Computed values

According to DFT-PBEsol, wurtzite Al0.67Sc0.33N with La on 4.17% of the cation sites (stress-free, one quasi-random Al30Sc16La2N48 cell, single domain) (remark: the same calculation in r2SCAN+rVV10 missed its lab check) has a piezoelectric strain coefficient d33 of 28.6 pm/V, a piezoelectric strain coefficient d31 of -10.4 pm/V, a piezoelectric strain coefficient d15 of -3.9 pm/V and an effective thin-film piezoelectric constant d33,f, clamped in plane, along c of 14.33 pm/V.
According to DFT (LDA), polar orthorhombic Hf0.5Zr0.5O2 (space group Pca2_1) with 12.5% of the cations replaced by La and 6.25% by W (stress-free, one quasi-random Hf13Zr13La4W2O64 cell, single domain, axis 1 the long one and 3 along the polarization as counted from fluorite) (remark: not checked against measurements) has a piezoelectric strain coefficient d33 of -6.6 pm/V, a piezoelectric strain coefficient d31 of 0.4 pm/V, a piezoelectric strain coefficient d32 of 1.8 pm/V, a piezoelectric strain coefficient d15 of 0.2 pm/V, a piezoelectric strain coefficient d24 of 20.3 pm/V and an effective thin-film piezoelectric constant d33,f, clamped in plane, along c of -5.74 pm/V.
According to DFT (LDA), (Sr, Sn)-codoped w-AlN with Sr on 4.17% and Sn on 4.17% of cation sites (stress-free, one quasi-random Al44Sr2Sn2N48 cell, single domain) (remark: the same calculation in r2SCAN+rVV10 missed its lab check) has a piezoelectric strain coefficient d33 of 6.9 pm/V, a piezoelectric strain coefficient d31 of -2.8 pm/V, a piezoelectric strain coefficient d15 of -4.1 pm/V and an effective thin-film piezoelectric constant d33,f, clamped in plane, along c of 4.99 pm/V.
At the r²SCAN+rVV10 level, polar orthorhombic (Pca21) HfO2 with La on 6.25% of the cation sites and Ta on 6.25% of the cation sites (stress-free, one quasi-random Hf28La2Ta2O64 cell, single domain, axis 1 the long one and 3 along the polarization as counted from fluorite) (remark: not checked against measurements) shows a piezoelectric strain coefficient d33 of -2.7 pm/V, a piezoelectric strain coefficient d31 of -3.5 pm/V, a piezoelectric strain coefficient d32 of -1.4 pm/V, a piezoelectric strain coefficient d15 of -2.8 pm/V, a piezoelectric strain coefficient d24 of 7.3 pm/V and an effective thin-film piezoelectric constant d33,f, clamped in plane, along c of -4.27 pm/V.
At the DFT-PBEsol level, polar orthorhombic (Pca21) Hf0.5Zr0.5O2 with Sn on 12.5% of the cation sites (stress-free, one quasi-random Hf14Zr14Sn4O64 cell, single domain, axis 1 the long one and 3 along the polarization as counted from fluorite) (remark: not checked against measurements) shows a piezoelectric strain coefficient d33 of -3.6 pm/V, a piezoelectric strain coefficient d31 of -7.6 pm/V, a piezoelectric strain coefficient d32 of -1.6 pm/V, a piezoelectric strain coefficient d15 of -5.1 pm/V, a piezoelectric strain coefficient d24 of 5.9 pm/V and an effective thin-film piezoelectric constant d33,f, clamped in plane, along c of -5.73 pm/V.
According to DFT-r2SCAN, polar Pca2₁ Hf0.5Zr0.5O2 containing Pb on 3.12% of cation sites together with compensating O-site vacancies on 1.56% of O sites (stress-free, one quasi-random Zr16Hf15PbO63 cell, single domain, axis 1 the long one and 3 along the polarization as counted from fluorite) (remark: not checked against measurements) has a piezoelectric strain coefficient d33 of -1.5 pm/V, a piezoelectric strain coefficient d31 of -3.9 pm/V, a piezoelectric strain coefficient d32 of -2.9 pm/V, a piezoelectric strain coefficient d15 of -3.7 pm/V, a piezoelectric strain coefficient d24 of 7.6 pm/V and an effective thin-film piezoelectric constant d33,f, clamped in plane, along c of -3.44 pm/V.
According to DFT-PBEsol, wurtzite AlN with Yb on 16.7% of the cation sites (stress-free, one quasi-random Al40Yb8N48 cell, single domain) (remark: the same calculation in r2SCAN+rVV10 missed its lab check) has a piezoelectric strain coefficient d33 of 11.7 pm/V, a piezoelectric strain coefficient d31 of -4.8 pm/V, a piezoelectric strain coefficient d15 of -3.7 pm/V and an effective thin-film piezoelectric constant d33,f, clamped in plane, along c of 7.33 pm/V.
According to DFT (LDA), wurtzite AlN with Ga on 50% of the cation sites (stress-free, one quasi-random Al24Ga24N48 cell, single domain) (remark: the same calculation in r2SCAN+rVV10 missed its lab check) has a piezoelectric strain coefficient d33 of 3.8 pm/V, a piezoelectric strain coefficient d31 of -1.8 pm/V, a piezoelectric strain coefficient d15 of -3.5 pm/V and an effective thin-film piezoelectric constant d33,f, clamped in plane, along c of 2.87 pm/V.